| compound | space group | functional | lowest Γ-point phonon frequency excluding acoustic modes (imaginary reported as negative) [cm^-1] |
|---|---|---|---|
| IrCo | I41/amd | PBEsol | 152.8 |